Computed values

amorphous InGaZnO4 surface carrying 6.9 × 10¹⁴ OH/cm², band of the antisymmetric Sn-C stretch of CH3 bonded to Sn (one mode per cell) at the reacting site after the step O-SnMe3* + H2O → O-SnMe2(OH)* + CH4 (earlier: SnMe4 binds at O-H and loses Me as CH4), 1.2 nm² cell by PBEsol (remark: not checked against measurements; one small patch, and a learned potential made the glass; another conformer than in r2SCAN+rVV10; the product may have lower forms) → integrated IR absorption intensity per cell, polarised along the surface normal 0.8 km/mol
hydroxylated (0001) surface of α-Al2O3 at a bridging OH coverage of 15.3 nm⁻², band of the C-C stretch of CH3 bonded to C (mixed with the C-C stretch of CH2 bonded to C and Si; one mode per cell) at the reacting site after the step O-H* + Si(nPr)Cl3 → O-Si(nPr)Cl2* + HCl, 1.4 nm² cell by rev-vdW-DF2 (remark: not checked against measurements; the product may have lower forms) → integrated IR absorption intensity per cell, polarised along the surface normal 0.3 km/mol